DFT results

harmonic transition-state theory on rev-vdW-DF2 predicts that the surface step RhH* + H* → Rh* + H₂* on the Rh(111) surface (remark: this method missed its lab check on barriers) has a log10 k_fwd (s⁻¹ per site, unit coverages) at 200 °C of 6.8, a log10 k_fwd (s⁻¹ per site, unit coverages) at 300 °C of 8.1, a log10 k_fwd (s⁻¹ per site, unit coverages) at 400 °C of 9.0 and a log10 of the reverse reaction rate per site in s⁻¹ at unit coverages and 300 °C of 12.8.

harmonic transition-state theory on optB88-vdW//rev-vdW-DF2 gives the dissociation of adsorbed HCHO into adsorbed CH₂ and O on Mo(321) (remark: the same calculation in rev-vdW-DF2 missed its lab check on barriers) a log10 of the rate constant of the forward reaction in s⁻¹ at 200 °C of 10.9, a log10 of the rate constant of the forward reaction in s⁻¹ at 300 °C of 11.3, a log10 of the rate constant of the forward reaction in s⁻¹ at 400 °C of 11.6, a log10 of the reverse reaction rate per site in s⁻¹ at unit coverages and 300 °C of -1.3 and a reactive sticking coefficient at 300 °C (log10) of 0.0.

harmonic transition-state theory on RPBE//rev-vdW-DF2 gives Cl abstraction from SiCl₃N(C(CH₃)(NCH₃))(CH₃)* by the Si-terminated CoSi₂(111) surface to give SiCl₂N(C(CH₃)(NCH₃))(CH₃)* and Cl* (remark: a lower, chelated state may have been missed; the saddle is mainly another motion than the bond's breaking; the reactant is unbound in this method, so this means little) a log10 of the rate constant of the forward reaction in s⁻¹ at 200 °C of 6.0, a log10 of the rate constant of the forward reaction in s⁻¹ at 300 °C of 7.3 and a log10 of the rate constant of the forward reaction in s⁻¹ at 400 °C of 8.2.

harmonic transition-state theory on r2SCAN+rVV10//rev-vdW-DF2 predicts that the dissociation of adsorbed CH₂NH₂ into adsorbed CH₂NH and H on Ru(0001) (remark: the same calculation in rev-vdW-DF2 missed its lab check on barriers) has a log10 of the rate constant of the forward reaction in s⁻¹ at 200 °C of 2.3, a log10 of the rate constant of the forward reaction in s⁻¹ at 300 °C of 4.2, a log10 of the rate constant of the forward reaction in s⁻¹ at 400 °C of 5.5 and a log10 of the reverse reaction rate per site in s⁻¹ at unit coverages and 300 °C of 1.0.

harmonic transition-state theory on optB88-vdW//rev-vdW-DF2 gives the reaction MoBr2* → MoBr* + Br* on Si-terminated Mo3Si(110) (remark: the same calculation in rev-vdW-DF2 missed its lab check on barriers) a log10 of the rate constant of the forward reaction in s⁻¹ at 200 °C of 8.8, a log10 of the rate constant of the forward reaction in s⁻¹ at 300 °C of 9.5, a log10 of the rate constant of the forward reaction in s⁻¹ at 400 °C of 10.0 and a log10 of the reverse reaction rate per site in s⁻¹ at unit coverages and 300 °C of 11.7.

harmonic transition-state theory on RPBE//rev-vdW-DF2 gives the dissociation of adsorbed WI₂ into adsorbed WI and I on W(110) (remark: a bond is so stretched that an adsorbate may be little more than its pieces; the path may not begin at the reactant's pose) a log10 of the rate constant of the forward reaction in s⁻¹ at 200 °C of 8.3, a log10 of the rate constant of the forward reaction in s⁻¹ at 300 °C of 9.0 and a log10 of the rate constant of the forward reaction in s⁻¹ at 400 °C of 9.5.

harmonic transition-state theory on r2SCAN+rVV10//rev-vdW-DF2 predicts that the surface reaction Ni(CH₂CHCH₂)₂(ads) + H(ads) → Ni(CH₂CHCH₂)(ads) + CH₃CHCH₂(ads) on Ni-terminated δ-Ni₂Si(100) in the b < a < c setting (remark: the same calculation in rev-vdW-DF2 missed its lab check on barriers; the barrier may be far too high, as the path may not begin at the reactant's lowest pose) has a log10 k_fwd (s⁻¹ per site, unit coverages) at 200 °C of 4.9, a log10 k_fwd (s⁻¹ per site, unit coverages) at 300 °C of 6.3, a log10 k_fwd (s⁻¹ per site, unit coverages) at 400 °C of 7.3 and a log10 of the reverse reaction rate per site in s⁻¹ at unit coverages and 300 °C of 0.0.

harmonic transition-state theory on optB88-vdW//rev-vdW-DF2 predicts that the reaction Ti(CH3CH(CH3)O)4(NH3)* → Ti(CH3CH(CH3)OH)(CH3CH(CH3)O)3(NH2)* on N/Ti-terminated TiN(100) (remark: the same calculation in rev-vdW-DF2 missed its lab check on barriers; only an estimate, as no saddle converged) has a log10 of the rate constant of the forward reaction in s⁻¹ at 200 °C of -0.7, a log10 of the rate constant of the forward reaction in s⁻¹ at 300 °C of 1.7, a log10 of the rate constant of the forward reaction in s⁻¹ at 400 °C of 3.5 and a log10(k_rev/s⁻¹) at 300 °C of 7.1.

harmonic transition-state theory on rev-vdW-DF2 predicts that *CH₃N(CH₂)CH₂CHN(CH₃)CH₃ → *CH₃N(CH₂)CH₂CHN(CH₂)CH₃ + *H on the Co/Si-terminated CoSi(100) facet (remark: this method missed its lab check on barriers) has a log10 of the rate constant of the forward reaction in s⁻¹ at 200 °C of 6.6, a log10 of the rate constant of the forward reaction in s⁻¹ at 300 °C of 7.8, a log10 of the rate constant of the forward reaction in s⁻¹ at 400 °C of 8.7 and a log10 of the reverse reaction rate per site in s⁻¹ at unit coverages and 300 °C of 10.2.

harmonic transition-state theory on r2SCAN+rVV10//rev-vdW-DF2 gives the dissociation of adsorbed SiFCH₃ into adsorbed SiCH₃ and F on Ir(111) (remark: the same calculation in rev-vdW-DF2 missed its lab check on barriers) a log10 of the rate constant of the forward reaction in s⁻¹ at 200 °C of 1.5, a log10 of the rate constant of the forward reaction in s⁻¹ at 300 °C of 3.5, a log10 of the rate constant of the forward reaction in s⁻¹ at 400 °C of 4.9 and a log10 of the reverse reaction rate per site in s⁻¹ at unit coverages and 300 °C of 12.3.

harmonic transition-state theory on rev-vdW-DF2 predicts that MoO₂(NH)Cl_ads → MoO₂Cl_ads + NH_ads on Mo₂N(001) (β phase, Mo/N surface termination) (remark: this method missed its lab check on barriers; the program warned about an electronic state) has a log10 of the rate constant of the forward reaction in s⁻¹ at 200 °C of 2.0, a log10 of the rate constant of the forward reaction in s⁻¹ at 300 °C of 4.0 and a log10 of the rate constant of the forward reaction in s⁻¹ at 400 °C of 5.4.

harmonic transition-state theory on RPBE//rev-vdW-DF2 predicts that breakdown of CH₃CH(CH₂)NC(CH₃)NC(CH₂)CH₂ already adsorbed on copper (111) into CH₃C(N)NC(CH₂)CH₂* and CH₃CHCH₂* has a log10 of the rate constant of the forward reaction in s⁻¹ at 200 °C of -0.9, a log10 of the rate constant of the forward reaction in s⁻¹ at 300 °C of 1.6, a log10 of the rate constant of the forward reaction in s⁻¹ at 400 °C of 3.5 and a log10 of the reverse reaction rate per site in s⁻¹ at unit coverages and 300 °C of 1.7.

harmonic transition-state theory on rev-vdW-DF2 gives the reaction Ti(CH3CH(CH2)CH3)CpCl2* → TiCpCl2* + CH3CH(CH2)CH3* on Al-terminated Al3Ti(110) (remark: this method missed its lab check on barriers; the saddle is mainly another motion than the bond's breaking) a log10 of the rate constant of the forward reaction in s⁻¹ at 200 °C of 5.7, a log10 of the rate constant of the forward reaction in s⁻¹ at 300 °C of 7.0, a log10 of the rate constant of the forward reaction in s⁻¹ at 400 °C of 7.9 and a log10 of the reverse reaction rate per site in s⁻¹ at unit coverages and 300 °C of -0.4.

harmonic transition-state theory on RPBE//rev-vdW-DF2 predicts that the reaction SiCl₂F₂* → SiCl₂F* + F* on Ru/Si-terminated CsCl-type RuSi(110) (remark: DFT didn't follow the whole path; the reactant is unbound in this method, so this means little) has a log10 of the rate constant of the forward reaction in s⁻¹ at 200 °C of -0.7, a log10 of the rate constant of the forward reaction in s⁻¹ at 300 °C of 1.6 and a log10 of the rate constant of the forward reaction in s⁻¹ at 400 °C of 3.1.

harmonic transition-state theory on RPBE//rev-vdW-DF2 predicts that the reaction Al(iPr-amd)I2* → Al(iPr-amd)I* + I* on Al/Co-terminated CoAl(110) (iPr-amd: N,N'-diisopropylacetamidinate) (remark: an adsorbate has partly split; the program warned about an electronic state) has a log10 of the rate constant of the forward reaction in s⁻¹ at 200 °C of 11.0, a log10 of the rate constant of the forward reaction in s⁻¹ at 300 °C of 11.3 and a log10 of the rate constant of the forward reaction in s⁻¹ at 400 °C of 11.5.

harmonic transition-state theory on rev-vdW-DF2 gives SiClCH₃* → CH₃* + SiCl* on Si-terminated tetragonal MoSi₂(112) (remark: this method missed its lab check on barriers) a log10 of the rate constant of the forward reaction in s⁻¹ at 200 °C of -0.4, a log10 of the rate constant of the forward reaction in s⁻¹ at 300 °C of 1.9 and a log10 of the rate constant of the forward reaction in s⁻¹ at 400 °C of 3.5.

harmonic transition-state theory on RPBE//rev-vdW-DF2 gives the reaction CH3CHCHC* → CH3CCHC* + H* on Al/Ir-terminated IrAl(110) a log10 of the rate constant of the forward reaction in s⁻¹ at 200 °C of 4.3, a log10 of the rate constant of the forward reaction in s⁻¹ at 300 °C of 5.9, a log10 of the rate constant of the forward reaction in s⁻¹ at 400 °C of 7.0 and a log10 of the reverse reaction rate per site in s⁻¹ at unit coverages and 300 °C of 2.5.

harmonic transition-state theory on optB88-vdW//rev-vdW-DF2 predicts that *NH₃ + *O → *NH₂ + *OH on Ni(111) (remark: the same calculation in rev-vdW-DF2 missed its lab check on barriers; a lower minimum lies just before the saddle) has a log10 k_fwd (s⁻¹ per site, unit coverages) at 200 °C of 3.1, a log10 k_fwd (s⁻¹ per site, unit coverages) at 300 °C of 4.8 and a log10 k_fwd (s⁻¹ per site, unit coverages) at 400 °C of 6.1.

harmonic transition-state theory on RPBE//rev-vdW-DF2 predicts that the reaction SiH2CH2CHCH2* → SiHCH2CHCH2* + H* on Si-terminated NiSi2(111) (remark: the saddle is mainly another motion than the bond's breaking) has a log10 of the rate constant of the forward reaction in s⁻¹ at 200 °C of 5.7, a log10 of the rate constant of the forward reaction in s⁻¹ at 300 °C of 6.9, a log10 of the rate constant of the forward reaction in s⁻¹ at 400 °C of 7.8 and a log10 of the reverse reaction rate per site in s⁻¹ at unit coverages and 300 °C of 5.3.

harmonic transition-state theory on r2SCAN+rVV10//rev-vdW-DF2 predicts that cleavage of hydrogen from surface-bound C₂H₅, with C₂H₄ and H both staying adsorbed, on Al₃Ta(110) terminated by aluminum (remark: the same calculation in rev-vdW-DF2 missed its lab check on barriers) has a log10 of the rate constant of the forward reaction in s⁻¹ at 200 °C of -0.5, a log10 of the rate constant of the forward reaction in s⁻¹ at 300 °C of 1.8, a log10 of the rate constant of the forward reaction in s⁻¹ at 400 °C of 3.5 and a log10 of the reverse reaction rate per site in s⁻¹ at unit coverages and 300 °C of 9.2.

harmonic transition-state theory on RPBE//rev-vdW-DF2 predicts that the reaction Ta(NH)F3* → TaF3* + NH* on N-terminated ε-TaN(10-11) (remark: the saddle has no imaginary mode on a rigid slab) has a log10 of the rate constant of the forward reaction in s⁻¹ at 200 °C of 3.0, a log10 of the rate constant of the forward reaction in s⁻¹ at 300 °C of 4.7, a log10 of the rate constant of the forward reaction in s⁻¹ at 400 °C of 5.9 and a log10 of the reverse reaction rate per site in s⁻¹ at unit coverages and 300 °C of 7.6.

harmonic transition-state theory on RPBE//rev-vdW-DF2 predicts that the reaction Rh(CH3)(PF3)2* + H* → Rh(PF3)2* + CH4* on Al/Rh-terminated RhAl(110) has a log10 k_fwd (s⁻¹ per site, unit coverages) at 200 °C of 9.1, a log10 k_fwd (s⁻¹ per site, unit coverages) at 300 °C of 9.9, a log10 k_fwd (s⁻¹ per site, unit coverages) at 400 °C of 10.4 and a log10 of the reverse reaction rate per site in s⁻¹ at unit coverages and 300 °C of -2.4.

harmonic transition-state theory on r2SCAN+rVV10//rev-vdW-DF2 predicts that the reaction SiH3* → SiH2* + H* on Si-terminated ZrSi2(021) (axes c < a < b) (remark: the same calculation in rev-vdW-DF2 missed its lab check on barriers) has a log10 of the rate constant of the forward reaction in s⁻¹ at 200 °C of 8.2, a log10 of the rate constant of the forward reaction in s⁻¹ at 300 °C of 9.0, a log10 of the rate constant of the forward reaction in s⁻¹ at 400 °C of 9.5 and a log10 of the reverse reaction rate per site in s⁻¹ at unit coverages and 300 °C of 5.7.

harmonic transition-state theory on RPBE//rev-vdW-DF2 predicts that C₂H₆* → 2 CH₃* on the Si-terminated PtSi(011) surface (b < a < c) (remark: the reactant is unbound in this method, so this means little) has a log10 of the rate constant of the forward reaction in s⁻¹ at 200 °C of -6.7, a log10 of the rate constant of the forward reaction in s⁻¹ at 300 °C of -3.4 and a log10 of the rate constant of the forward reaction in s⁻¹ at 400 °C of -1.0.

harmonic transition-state theory on RPBE//rev-vdW-DF2 predicts that the reaction SiH4* → SiH3* + H* on Ni/Si-terminated NiSi(111) precovered with 2.6 Si per nm² (1.16 nm² cell) (remark: the reactant is unbound in this method, so this means little) has a log10 of the rate constant of the forward reaction in s⁻¹ at 200 °C of 5.7, a log10 of the rate constant of the forward reaction in s⁻¹ at 300 °C of 6.6 and a log10 of the rate constant of the forward reaction in s⁻¹ at 400 °C of 7.2.